Crystal, Theory, Shortest adsorbate-to-substrate C–Mo bond distance [Å], Shortest adsorbate-to-substrate H–Mo bond distance [Å], Maximum C-C bond length within the adsorbate [Å], Intra-adsorbate C–H bond length [Å]
CHCHCHCHCCC adsorbed on Mo(110), rev-vdW-DF2, 2.04, 2.04, 1.44, 1.15